MVS run on LaAlPAs (space group Cm) finished: electron effective mass = 0.41 m_e
OFR2 run on Al2InGaTe2SeS (space group Cm) finished: electron effective mass = 0.34 m_e
r²SCAN-L run on CdMg4S2Se3 (space group R3m) finished: electron effective mass = 0.25 m_e
r2SCAN meta-GGA run on RbNaSe (space group P4/nmm) finished: electron effective mass = 0.26 m_e
DFT-LDA run on ScAsO4 (space group P2/c) finished: electron effective mass = 0.87 m_e
DFT (PBEsol) run on InAl3As3Sb (space group P3m1) finished: electron effective mass = 0.07 m_e
DFT-LDA run on AlSnO3 (space group P-31m) finished: electron effective mass = 0.35 m_e
SCAN run on TiMnRhSi (space group F-43m) finished: electron effective mass = 0.54 m_e
HSE06 hybrid DFT run on Ga3AlN2P2 (space group Amm2) finished: electron effective mass = 0.15 m_e
SCAN run on NaAlO2 (space group P6_3/mmc), constrained to the AgAlO2 lattice finished: electron effective mass = 0.41 m_e
optB88-vdW run on K3Lu3Se4S2 (space group C2/m) (remark: doubtful) finished: electron effective mass = 0.56 m_e
HSE06 hybrid DFT run on K2Tl3InCl6 (space group C2) (remark: doubtful) finished: electron effective mass = 0.54 m_e
DFT (PBEsol) run on Ga3BP4 (space group Pmm2) finished: electron effective mass = 0.39 m_e
r²SCAN+D3(BJ) run on Al3GaSe2S2 (space group Pm) finished: electron effective mass = 0.45 m_e
r2SCAN meta-GGA run on In2Al4P5As (space group P3m1) finished: electron effective mass = 0.34 m_e
DFT-LDA run on Cs2Al2As2S (space group C2/m) finished: electron effective mass = 0.30 m_e